First-principles data

| Formula | Symmetry | Case | Theory | Remark | Result |
|---|---|---|---|---|---|
| W4PdSi5 | P4/mmm | - | HSE06 | - | DOS within ~0.2 eV of EF 0.517 states/eV per atom |
| SnSe | P3m1, #156 | - | LAK | - | DOS within ~0.2 eV of EF 0.029 states/eV per atom |
| AuBaSi | Pmma, #51 | on the lattice of SrAuSi | PBEsol | doubtful | DOS within ~0.2 eV of EF 0.364 states/eV per atom |
| In₃BN₂P₂ | P3m1, #156 | - | AM05 | - | DOS within ~0.2 eV of EF 0.101 states/eV per atom |
| AgSn2 | Fm-3m | - | r2SCAN | doubtful | DOS within ~0.2 eV of EF 0.494 states/eV per atom; mean Fermi speed 10.96 10⁵ m/s |
| Pt2NiAl | P4/mmm | - | HSE06 | - | DOS within ~0.2 eV of EF 0.648 states/eV per atom; mean Fermi speed 3.798 10⁵ m/s; modulus of rigidity (Hill average) 84.63 GPa; aggregate Young's modulus Y (VRH) 226.3 GPa; elastic stiffness c11 322.4 GPa; elastic stiffness c12 199.5 GPa |
| ZnNiY₂Si₂ | Pmm2, #25 | at 10 GPa | r2SCAN | doubtful: the cell's symmetry or starting geometry may have kept it from a lower structure | DOS within ~0.2 eV of EF 0.554 states/eV per atom |
| CuIrWV | Pmmm, #47 | - | HSE12 | - | DOS within ~0.2 eV of EF 0.386 states/eV per atom; mean Fermi speed 6.269 10⁵ m/s |
| CoPtO₂ | R3̄m, #166 | +4.5% shear strain between [1-100] and [11-20] | optB88-vdW | - | DOS within ~0.2 eV of EF 0.222 states/eV per atom; mean Fermi speed 5.042 10⁵ m/s; elastic strain energy 6.264 meV per atom; shear stress component 4.360 GPa |
| TaRu5Si4 | P4/mmm | at 2 GPa | r2SCAN | - | DOS within ~0.2 eV of EF 0.341 states/eV per atom |
| Co4Ni | Immm | +2.4% biaxial strain in the (100) plane | LDA | - | DOS within ~0.2 eV of EF 1.221 states/eV per atom; spin polarization ratio near the Fermi energy -72.78 %; max. atomic spin moment ms 1.631 μB |
| AlRh₂W | I4/mmm, #139 | on the lattice of TaRh2Al | HISS | - | DOS within ~0.2 eV of EF 0.761 states/eV per atom; mean Fermi speed 3.110 10⁵ m/s |
| cubic ReO₃ | Pm3̄m, #221 | +1.5% uniaxial strain along [111], other dimensions held | PBEsol+SOC | - | DOS within ~0.2 eV of EF 0.223 states/eV per atom; mean Fermi speed 8.285 10⁵ m/s |
| BGa₄P₄Sb | R3m, #160 | - | LDA | - | DOS within ~0.2 eV of EF 0.116 states/eV per atom |
| Mo₄Si₃Ge | C2/m, #12 | - | LDA | - | DOS within ~0.2 eV of EF 0.736 states/eV per atom |
| Y₃Ca | P4/mmm, #123 | - | SCAN | - | DOS within ~0.2 eV of EF 1.625 states/eV per atom; mean Fermi speed 1.951 10⁵ m/s; ΔE relative to P6̄m2 30.14 meV per atom |
| Sc2Si3Ge | R-3m | on the lattice of Sc2Al3Ge | PBEsol | doubtful | DOS within ~0.2 eV of EF 0.905 states/eV per atom |
| SnGe₂Si₂ | R3m, #160 | - | PBEsol | - | DOS within ~0.2 eV of EF 0.032 states/eV per atom |
| Ga₂PdRu | P4/mmm, #123 | - | LDA | - | DOS within ~0.2 eV of EF 0.362 states/eV per atom |
| PbSnGe₃Si₃ | Pm, #6 | +1% biaxial strain in the (001) plane | PBEsol+SOC | - | DOS within ~0.2 eV of EF 0.071 states/eV per atom |
| Ni₂Lu₂Te | P6̄m2, #187 | - | r2SCAN | - | DOS within ~0.2 eV of EF 0.998 states/eV per atom; modulus of rigidity (Hill average) 31.04 GPa; aggregate Young's modulus Y (VRH) 83.32 GPa; elastic stiffness c11 125.6 GPa; elastic stiffness c12 71.78 GPa; elastic stiffness c13 66.19 GPa |
| 3R-NbSe₂ | - | - | vdW-DF-cx | - | DOS within ~0.2 eV of EF 0.908 states/eV per atom; mean Fermi speed 2.534 10⁵ m/s |
| MoP₄ | C2/c, #15 | - | TM | - | DOS within ~0.2 eV of EF 0.072 states/eV per atom |
| AlNi₂Ta | Fm3̄m, #225 | +1% biaxial strain in the (001) plane, other dimensions held | r²SCAN+rVV10 | - | DOS within ~0.2 eV of EF 0.554 states/eV per atom; mean Fermi speed 3.829 10⁵ m/s; elastic strain energy 3.526 meV per atom; average in-plane stress (σxx + σyy)/2 (tensile > 0) 4.265 GPa |
| Al₃Ni₂Ru | P3̄m1, #164 | - | WC | - | DOS within ~0.2 eV of EF 0.518 states/eV per atom |
| TaW₃ | Pm3̄n, #223 | - | r2SCAN | doubtful | DOS within ~0.2 eV of EF 0.673 states/eV per atom |
| Zr₃Te₅Se | R3, #146 | on the lattice of Pt3Te5Se | r²SCAN+SOC | - | DOS within ~0.2 eV of EF 0.329 states/eV per atom |
| Pt2Si | I4/mmm | +2% uniaxial strain along [001], other dimensions held | AM05 | - | DOS within ~0.2 eV of EF 0.244 states/eV per atom; mean Fermi speed 10.84 10⁵ m/s; elastic strain energy 5.387 meV per atom; uniaxial stress (tension positive) 5.630 GPa |
| Sc2CuIn | P4/mmm | on the lattice of Sc2AuIn | r²SCAN+SOC | - | DOS within ~0.2 eV of EF 0.720 states/eV per atom; mean Fermi speed 3.690 10⁵ m/s |
| HfGe | Fm3̄m, #225 | - | HSE12s | - | DOS within ~0.2 eV of EF 0.196 states/eV per atom; mean Fermi speed 6.539 10⁵ m/s |
| Al₅Rh₄Nb | P4/mmm, #123 | - | r2SCAN | - | DOS within ~0.2 eV of EF 0.288 states/eV per atom |
| AlNiSrGe₂ | I4mm, #107 | - | BEEF-vdW | - | DOS within ~0.2 eV of EF 0.369 states/eV per atom |